First-principles data

When a (10-10)-oriented film of Ca₂YGa₆ (~13 Å slab cut parallel to {11-20} of the hexagonal parent structure, with Sr occupying the outermost Ca sites) is calculated with PBEsol, the mean density of states in a window of roughly ±0.2 eV centred on E_F is 0.557 states/eV per atom.
When a neutral oxygen interstitial in orthorhombic Sc₅AlN₆ (Pmmm) (relative to the pure elements, supercell of 48 atoms) is calculated with r2SCAN+D3(BJ), the defect formation enthalpy ΔH_f is -0.1 eV.
When a bismuth atom occupying a tungsten lattice site (next to 6 Se) in trigonal W₃MoSe₃Te₅ (P3m1) (1 out of 9) is calculated with optB88-vdW, the theoretical electronic gap between occupied and empty levels is 0.000 eV.
When the (11-20) surface of U2PN2 (P-3m1) (7.5 Å film) is calculated with TASK (remark: doubtful), the workfunction is 2.4 eV.
When a neutral manganese-on-titanium antisite in trigonal Ti₂MnTe₆ (P-3m1) (36-atom host supercell) is calculated with PBEsol+DMFT, the largest paramagnetic-state d-shell local moment at long times is 3.469 Bohr magnetons and the maximum instantaneous local moment of a d shell is 3.638 Bohr magnetons.
When rhombohedral CoIn₄ (R-3m) is calculated with r2SCAN+rVV10, the mean density of states in a window of roughly ±0.4 eV centred on E_F is 0.431 states/eV per atom.
When monoclinic Ga₆Al₉As₂P₁₀Sb₃ (C2) (middle pair) is calculated with N12 (remark: doubtful: the reference from which the result counts may be unsound), the E(pair) − E(isolated defects) is 0.048 eV.
When monoclinic Ni₇In₃ (C2/m) is calculated with BLYP (remark: doubtful: it includes the strain energy of another functional's geometry), the formation energy is 0.1 eV/atom.
When trigonal PbB₂O₃F₂ (P31m) is calculated with TPSS, the theoretical E_g^dir is 5.662 eV.
We ran HSEsol on monoclinic Hf₂Te₃Se₃ (Pm) and found that its theoretical band gap is 0.0 eV.
We ran PBEsol on a neutral nickel monovacancy (site 2 of 3) in tetragonal Y₂Ni₄CuAs₃ (P-4m2) (relative to the pure elements, supercell of 30 atoms) and found that its defect formation enthalpy ΔH_f is 0.8 eV.
We ran LDA on tetragonal Sn₄BiTe₅ (1 1 0) (I4/m) (t_film = 21.1 Å) (remark: doubtful: it includes the strain energy of another functional's geometry) and found that its E_surf is 0.4 J m-2.
When orthorhombic iron pernitride (0 1 0) (Pnnm) (t_film = 9.1 Å) is calculated with r2SCAN+rVV10, the net spin moment is 0.6 μB per atom.
We ran r2SCAN+rVV10 on a 2D sheet of monoclinic Tl₂HfSe₃ (P2₁/m) (1-layer slab) and found that its average nearest-neighbor distance ⟨d_NN⟩ is 2.771 angstrom, its separation of the outermost nuclei along the surface normal is 10.28 angstrom, its a-axis length is 3.878 angstrom and its cell length b is 8.089 angstrom.
When a cobalt atom occupying a copper lattice site in orthorhombic SrCuO₂ (1 out of 8) is calculated with r2SCAN, the a-axis length is 3.591 angstrom, the cell length b is 16.17 angstrom, the lattice parameter c is 3.939 angstrom, the average nearest-neighbor distance at the 4-coordinate dopant site is 1.869 angstrom and the change in cell volume per atom is 0.307 %.
We ran r2SCAN on the (11-20) surface of Co3Ni2 (R-3m) (4.9 Å film) and found that its mean density of states in a window of roughly ±0.2 eV centred on E_F is 0.816 states/eV per atom, its spin polarisation near the Fermi level is -65.01 % and its maximum local spin moment is 2.073 Bohr magnetons.
When a neutral tantalum-on-tungsten antisite in rhombohedral Ta₂NbWC₃ (R3m) (relative to the pure elements, supercell of 28 atoms) is calculated with r2SCAN, the defect formation enthalpy ΔH_f is -1.2 eV.
We ran HSE06 on a lithium atom occupying a copper lattice site in orthorhombic CuFeCoGe₂ (Pmma) (dopant: Li, 12.5%) and found that its mean density of states in a window of roughly ±0.4 eV centred on E_F is 0.279 states/eV per atom.
We ran PBEsol on a lead atom occupying an aluminum lattice site in tetragonal Ti₂Rh₂CoCuAl₂ (P-4m2) (1 out of 8) and found that its substitution energy E_sub is 2.2 eV.
We ran PBEsol on a chlorine atom occupying a sulfur lattice site (3-fold site) in rhombohedral MgTi₄S₈ (R-3m) (1 out of 32) and found that its substitution energy E_sub is -0.7 eV.
When orthorhombic Ba₂AuSe (0 0 1) (Cmcm) (t_film = 11.8 Å) is calculated with PBEsol, the mean density of states in a window of roughly ±0.2 eV centred on E_F is 0.661 states/eV per atom.
We ran r2SCAN on tetragonal CsF₂ (0 0 1) (I4/mmm) (t_film = 17.8 Å) and found that its mean density of states in a window of roughly ±0.2 eV centred on E_F is 0.497 states/eV per atom.
We ran WC on TiNi2Sn (Fm-3m) and found that its mean density of states in a window of roughly ±0.2 eV centred on E_F is 0.659 states/eV per atom and its ⟨v_F⟩ is 3.000 10⁵ m/s.
When a 2D sheet of orthorhombic VSnS₄ (Pmn2₁) (2 ML) is calculated with r2SCAN+rVV10 (remark: doubtful: the cells may differ in a second way, such as a distortion that only some of them made, so their differences needn't come from the stated change), the conduction band minimum below the vacuum level is 6.4 eV.
We ran MACE-MPA-0 (machine-learned potential) on triclinic NbVS₆ (P-1) (remark: doubtful: it includes the strain energy of another functional's geometry) and found that its excess enthalpy over a mechanical mixture of P-1 NbS₃ and P-1 VS₃ is -5.662 meV per atom.
When orthorhombic SrLaAu₃ (0 0 1) (Cmcm) (t_film = 4.6 Å) is calculated with HSEsol, the mean density of states in a window of roughly ±0.2 eV centred on E_F is 0.516 states/eV per atom.
When a (0001)-oriented film of Sc₄Ir₂Si (~15 Å thick, indexed on the ordered crystal's axes) is calculated with LDA, the theoretical band gap is 0.0 eV.
When tetragonal MgCu₂SiTe₄ (I-42m) is calculated with r2SCAN, the a-axis length is 6.138 angstrom and the lattice parameter c is 11.80 angstrom.
We ran r2SCAN on a ruthenium atom occupying an indium lattice site in fluorite-type PtIn₂ (1 out of 16) and found that its a-axis length is 6.373 angstrom, its average nearest-neighbor distance at the 4-coordinate dopant site is 2.688 angstrom and its change in cell volume per atom is -1.745 %.
When rhombohedral VMoF₆ (R-3) is calculated with PBEsol, the wavenumber of the lowest-lying optical phonon at the Brillouin zone centre (negative if imaginary) is 106.5 cm-1.
We ran PBEsol on tetragonal BaPdTe (I4₁md) and found that its Voigt–Reuss–Hill shear modulus is 24.94 GPa, its Hill-averaged Young's modulus is 65.75 GPa, its elastic constant C11 is 93.52 GPa, its elastic constant C12 is 33.11 GPa and its elastic constant C13 is 44.51 GPa.
We ran MS0 on a scandium atom occupying a zirconium lattice site in rhombohedral ZrNb₃O₆ (R-3) (1 out of 4) and found that its theoretical width of the largest electronic gap close to E_F is 0.961 eV and its theoretical electronic gap between occupied and empty levels is 0.079 eV.